Simulation summary

[r²SCAN] CsO3Br (R3m), S substituting for Br, 1 in 9: total spin magnetic moment of the cell = 1 μ_B, max. atomic spin moment ms = 0.142 μ_B
[r²SCAN] HfB12 (Fm-3m, #225): near-Fermi-level density of states (DOS, window half-width ≈ 0.4 eV) = 0.097 states/eV per atom
[BEEF-vdW] ordered Cs0.8K0.2H, (11-20)-oriented slab, ~9 Å thick, indexed on the ordered crystal's axes, outermost Cs replaced by Tl: VBM depth below vacuum = 4.17 eV
[r²SCAN] ScPt2In(110) (P4/mmm, #123), 17.0-Å-thick slab: near-Fermi-level density of states (DOS, window half-width ≈ 0.2 eV) = 0.381 states/eV per atom
[r²SCAN] Ta2CuAl5 (P4/mmm, #123), Vac_Cu[0] center, 32-atom supercell, referenced to the pure elements: formation energy E_f = 1.62 eV
[r²SCAN+D3(BJ)] Ga2TeSe4 (C2/m, #12): ⟨dNN⟩ for Se = 2.409 Å, ⟨dNN⟩ for Te = 2.818 Å
[GGA-PBEsol] ZrSe2 (Fd-3m, #227): mean atomic volume = 24.9 Å3/atom
[HISS] GeSSe (Pmm2): computed band gap = 1.48 eV
[LAK] Sr2CdAsSb (Cmc21, #36), Sn_Sb center, 1 of 6 replaced: computed widest gap in the density of states around EF = 0.639 eV, computed gap between the highest occupied and lowest unoccupied levels = 0.000 eV
[r²SCAN] La4PdNi (P4/mcc), neutral La interstitial, 24-atom cell, from the pure elements (remark: doubtful: it includes the strain energy of another functional's geometry): formation energy E_f = 1.67 eV
[optB86b-vdW] Hf6Ta2Si2GeC (C2, #5): near-Fermi-level density of states (DOS, window half-width ≈ 0.4 eV) = 0.410 states/eV per atom
[GGA-PBEsol] Ba2YS3, (010)-oriented slab, thickness t ≈ 13 Å (ordered-cell indices): workfunction = 2.58 eV